Within r2SCAN, Ba3Ga2HfO8 (P-3m1) is found to have a conduction-band effective mass parallel to the ab plane of 0.42 m_0 and a me* along c of 0.48 m_0.